Simulation summary

hydroxylated m-HfO$_2$ (001) with bridging OH at 7.6 per nm², recoil ejection of Hf from the surface, Hf recoil perpendicular to and away from the surface, site 1.70 Å below the outermost atom, 6 Hf–O surface bonds, cell area 1.06 nm², 0 K by HSE06 on r²SCAN geometries (remark: not checked against measurements) => unrelaxed removal energy of neutral Hf (all atoms fixed) 24.86 eV